First-principles data

According to AM05, rock salt tantalum(IV) carbide has an electronic density of states near the Fermi level (within about 0.2 eV) of 0.308 states/eV per atom and a Fermi velocity averaged over the Fermi surface of 9.785 10⁵ m/s.

According to MACE-MPA-0 (machine-learned potential), α-cadmium indium selenide ((001) biaxial strain, ε = +1%) has a volume of 31 Å³ per atom.

According to DFT (PBE), Al12As9SbP2 (Pm) (+2.4% biaxial strain in the (010) plane) (remark: doubtful) has a m<sub>e</sub>* of 0.17 m_0.

According to DFT (PBEsol), ScAlN<sub>2</sub> (P3m1, No. 156) (under an applied pressure of 5 GPa) has a bulk modulus B<sub>0</sub> of 173 GPa.

According to PBE+U, VAlO<sub>3</sub> (R3c, No. 161) (FM state) has a calculated E<sub>g</sub> of 2.1 eV.

According to DFT (PBEsol), KLaCrO<sub>3</sub> (C2, No. 5) (+2.4% biaxial (001) strain at constant perpendicular cell length) has a ⟨d<sub>NN</sub>⟩ of 2.122 angstrom, a shortest Cr–X distance (X in the first shell) of 1.946 angstrom and a distance from chromium to the furthest atom in its first coordination sphere of 2.014 angstrom.

At the r2SCAN meta-GGA level, LuInGa<sub>2</sub>O<sub>6</sub> (P-3m1, No. 164) shows a wavenumber of the lowest-lying optical phonon at the Brillouin zone centre (negative if imaginary) of 80.47 cm⁻¹.

At the PET-OMat-S (machine-learned potential) level, Ti<sub>3</sub>Mn<sub>3</sub>InBi (Amm2, No. 38) shows a volume of 17 Å³ per atom.

According to DFT (PBE), ZnSiO<sub>3</sub> (zinc metasilicate) (Ibam, No. 72) (uniaxial ε_[001] = +2.4%, ε<sub>⊥</sub> = 0) has a ⟨d<sub>NN</sub>⟩ of 1.716 angstrom, a shortest Si–X distance (X in the first shell) of 1.644 angstrom and a distance from silicon to the furthest atom in its first coordination sphere of 1.662 angstrom.

At the PET-OMat-S (machine-learned potential) level, SrBiSbO<sub>6</sub> (P312, No. 149) (under an applied pressure of 15 GPa) shows a volume of 14 Å³ per atom.

According to DFT (PBEsol), TiAlN<sub>2</sub> (P3m1, No. 156) has a volume of 11 Å³ per atom.

At the DFT-LDA level, L12 Ni<sub>3</sub>Ge (remark: doubtful) shows an electronic density of states near the Fermi level (within about 0.2 eV) of 0.459 states/eV per atom.